Crystal  Case  Theory  Remark  Thermochemical threshold E_th(0 K) [eV]
the gas-phase dissociative electron attachment e⁻ + NbCl4(NCO) → NbCl3(NCO)⁻ + Cl  -  ωB97M-V//ωB97X-D3(BJ)  not checked against measurements; far from the other functionals  0.13
the gas-phase dissociative electron attachment e⁻ + HfCl2(NH3) → HfCl2⁻ + NH3  -  CCSD(T)//ωB97X-D3(BJ)  not checked against measurements  -0.58
the gas-phase dissociative ionization e⁻ + BH2(NH2) → BH(NH2) + H⁺ + 2 e⁻  -  CCSD(T)//ωB97X-D3(BJ)  not checked against measurements  18.12
the gas-phase ion-pair formation e⁻ + RhCl(OH) → Rh(OH)⁺ + Cl⁻ + e⁻  -  r2SCAN-D4//ωB97X-D3(BJ)  not checked against measurements; a ground state's spin is unsure  8.38
the gas-phase dissociative electron attachment e⁻ + BF(NH3) → B(NH3) + F⁻  -  ωB97M-V//ωB97X-D3(BJ)  not checked against measurements  4.05
gas-phase dissociative electron attachment e⁻ + SeH(OEt) → SeH + OEt⁻  -  CCSD(T)//ωB97X-D3(BJ)  not checked against measurements  0.55
gas-phase DI channel e⁻ + CHBrI2 → 2e⁻ + CHBrI⁺ + I  -  r2SCAN-D4//ωB97X-D3(BJ)  -  9.67
gas-phase DI channel e⁻ + MoI4 → 2e⁻ + MoI3⁺ + I  -  PBE0-D3(BJ)//ωB97X-D3(BJ)  not checked against measurements; includes a large, rough spin-orbit shift  10.56
gas-phase dissociative ionization e⁻ + i-C3F7I → CF3CICF3⁺ + F + 2 e⁻  parent molecule: heptafluoro-2-iodopropane  r2SCAN-D4//ωB97X-D3(BJ)  -  13.56
gas-phase ion-pair formation e⁻ + GaCl2(NEtMe) → GaCl2⁻ + NEtMe⁺ (rearranged) + e⁻  -  r2SCAN-D4//ωB97X-D3(BJ)  not checked against measurements  5.30
the gas-phase dissociative ionization e⁻ + Te(SiH3)2 → Te(SiH3)⁺ + SiH3 + 2 e⁻  -  B2GP-PLYP-D3(BJ)//ωB97X-D3(BJ)  not checked against measurements  11.16
electron-impact ion-pair formation from gas-phase Be(OH) giving Be⁺ + OH⁻  -  PBE0-D3(BJ)//ωB97X-D3(BJ)  not checked against measurements  12.06
gas-phase dissociative ionization e⁻ + BCl(OtBu) → BCl + OtBu⁺ (rearranged) + 2 e⁻  -  ωB97M-V//ωB97X-D3(BJ)  not checked against measurements  9.94
gas-phase ion-pair formation e⁻ + Ru(cod)(CO) → Ru(cod)⁻ + CO⁺ + e⁻  cod: 1,5-cyclooctadiene  B2GP-PLYP-D3(BJ)//ωB97X-D3(BJ)  not checked against measurements  15.84
gas-phase dissociative ionization e⁻ + i-C3F7 → C3F6⁺ + F + 2 e⁻  parent molecule: heptafluoroisopropyl radical  r2SCAN-D4//ωB97X-D3(BJ)  not checked against measurements  13.12
O-loss channel forming SiF(OH)⁻ in DEA to gaseous SiOF(OH)  -  CCSD(T)//ωB97X-D3(BJ)  not checked against measurements  5.57
the gas-phase dissociative electron attachment e⁻ + SiF2(OH) → SiF(OH) + F⁻  -  ωB97M-V//ωB97X-D3(BJ)  not checked against measurements  0.97
gas-phase dissociative ionization e⁻ + SiCl3(dmp) → SiCl2(dmp)⁺ + Cl + 2 e⁻  dmp: 3-dimethylaminopropyl  ωB97M-V//ωB97X-D3(BJ)  not checked against measurements  9.05
gas-phase dissociative ionization e⁻ + GeMeF3 → GeMeF2 + F⁺ + 2 e⁻  -  r2SCAN-D4//ωB97X-D3(BJ)  not checked against measurements  22.95
gas-phase dissociative ionization e⁻ + GeH3(OMe) → GeH3⁺ + OCH3 + 2 e⁻  -  PBE0-D3(BJ)//ωB97X-D3(BJ)  not checked against measurements  11.50
gas-phase DI channel e⁻ + CFCl3 → 2e⁻ + CFCl2⁺ + Cl  -  PBE0-D3(BJ)//ωB97X-D3(BJ)  -  11.32
gas-phase electron-impact dissociative ionization SiF(NH2) + e⁻ → NH2⁺ + SiF + 2e⁻  -  CCSD(T)//ωB97X-D3(BJ)  not checked against measurements  15.75
the gas-phase ion-pair formation e⁻ + Ti(NMe2)2(OH)2 → Ti(NMe2)(OH)2⁺ + NMe2⁻ + e⁻  -  ωB97M-V//ωB97X-D3(BJ)  not checked against measurements  9.10
reaction HfCl4(CO)(g) + e⁻ → HfCl3(CO)⁺(g) + Cl⁻(g) + e⁻  -  r2SCAN-D4//ωB97X-D3(BJ)  not checked against measurements  8.27